Crystal, Space group, Method, Remark, Energy of mixing from Cs2RhF6 and K2RhF6 in the P-3m1 structure [meV/atom]
CsKRhF6, P3m1, r²SCAN, "doubtful: the cells may be in different spin or electronic states, so their differences needn't come from the stated change", 13.18